Computed values

surface reaction SiH3Cl* → SiH2Cl* + H* on the silicon-terminated (111) face of C54-phase TiSi2 at an initial CH3CH(CH3)O coverage of 4.4 per nm², in-plane cell area 1.36 nm² by rev-vdW-DF2 (remark: the layer has a lower arrangement that the search missed; the surface itself rearranges; counts from the reactant's rearranged layer; the top may be too high, as its layer is in a higher form than the reactant's; the search may have missed a lower arrangement of the layer) → length of the breaking Si-H bond in the transition state 2.05 Å, absolute value of the transition-state imaginary frequency, frozen slab 399 cm⁻¹, total net Bader charge of the adsorbed species in the TS geometry -0.87 e, ΔE_ZPE‡ for the forward reaction -0.08 eV
elementary step Si2H6* → SiH3SiH2* + H* on tetragonal WSi2(112) (Si termination) with N(CH3)2 pre-adsorbed at 4.0 per nm², in-plane cell area 1.24 nm² by rev-vdW-DF2 → length of the breaking Si-H bond in the transition state 1.77 Å, absolute value of the transition-state imaginary frequency, frozen slab 145 cm⁻¹, total net Bader charge of the adsorbed species in the TS geometry -0.40 e, ΔE_ZPE‡ for the forward reaction -0.06 eV
Si3H8_ad → SiH3SiHSiH3_ad + H_ad on the (010) facet of ScSi terminated by both Sc and Si (axis lengths c < a < b) by rev-vdW-DF2 (remark: it probably has a faster way to split) → length of the breaking Si-H bond in the transition state 2.05 Å, absolute value of the transition-state imaginary frequency, frozen slab 429 cm⁻¹, total net Bader charge of the adsorbed species in the TS geometry -1.26 e, ΔE_ZPE‡ for the forward reaction -0.04 eV
Si2H6_ads + F_ads → SiH3SiH2_ads + HF_ads on the Si-terminated tetragonal MoSi2(112) surface pre-covered by 14.5 fluorine atoms per square nanometre, in-plane cell area 1.24 nm² by rev-vdW-DF2 (remark: the layer has a lower arrangement that the search missed; the barrier may be too high, as the path starts above the reactants' lowest state; the surface itself rearranges; the layer rearranges into a higher form than its reference, and a lower one may exist; may include a further rebuilding of the surface) → length of the breaking Si-H bond in the transition state 1.87 Å, dTS(H-F), forming bond 1.25 Å, absolute value of the transition-state imaginary frequency, frozen slab 1079 cm⁻¹, total net Bader charge of the adsorbed species in the TS geometry -0.17 e, ΔE_ZPE‡ for the forward reaction -0.09 eV
hydrogen transfer to the surface (Si3H8* → SiH3SiH2SiH2* + H*) on Si-terminated NiSi2(111) with an initial Si adatom density of 15.6 nm⁻², in-plane cell area 1.15 nm² by rev-vdW-DF2 → length of the breaking Si-H bond in the transition state 1.81 Å, absolute value of the transition-state imaginary frequency, frozen slab 563 cm⁻¹, total net Bader charge of the adsorbed species in the TS geometry -0.29 e, ΔE_ZPE‡ for the forward reaction -0.10 eV
the reaction SiH2I2* → SiHI2* + H* on Si-terminated IrSi(011) (axes b < a < c) precovered with 2.5 CH2CHCH2 per nm², 1.57 nm² cell by rev-vdW-DF2 → length of the breaking Si-H bond in the transition state 1.65 Å, absolute value of the transition-state imaginary frequency, frozen slab 35 cm⁻¹, total net Bader charge of the adsorbed species in the TS geometry -0.02 e, ΔE_ZPE‡ for the forward reaction -0.05 eV
hydrogen transfer to the surface (SiHCl3* → SiCl3* + H*) on Si-terminated TaSi2(10-12) with an initial Si adatom density of 11.8 nm⁻², in-plane cell area 1.53 nm² by rev-vdW-DF2 → length of the breaking Si-H bond in the transition state 1.63 Å, absolute value of the transition-state imaginary frequency, frozen slab 50 cm⁻¹, total net Bader charge of the adsorbed species in the TS geometry -0.37 e, ΔE_ZPE‡ for the forward reaction -0.07 eV
SiH3N(CH3)2* → SiH2N(CH3)2* + H* on NbSi2(10-12), Si-terminated, 7.8 CH3 nm⁻² precoverage, in-plane cell area 1.53 nm² by rev-vdW-DF2 (remark: the surface itself rearranges; may include a further rebuilding of the surface; getting through the layer probably has a higher barrier) → length of the breaking Si-H bond in the transition state 2.27 Å, absolute value of the transition-state imaginary frequency, frozen slab 401 cm⁻¹, total net Bader charge of the adsorbed species in the TS geometry -0.63 e, ΔE_ZPE‡ for the forward reaction -0.05 eV
decomposition of SiH2Cl2* to SiHCl2* + H* over Co/Si-terminated CoSi(100) in the presence of coadsorbed CO (3.4 nm⁻²), in-plane cell area 1.17 nm² by rev-vdW-DF2 → length of the breaking Si-H bond in the transition state 2.69 Å, absolute value of the transition-state imaginary frequency, frozen slab 409 cm⁻¹, total net Bader charge of the adsorbed species in the TS geometry -0.34 e, ΔE_ZPE‡ for the forward reaction -0.07 eV